r2SCAN gives O4SnZr (I41/a) (remark: doubtful: the cell and its end members may not have kept one structure) an excess enthalpy over a mechanical mixture of P42/nmc SnO2 and P42/nmc ZrO2 of -20.59 meV atom⁻¹.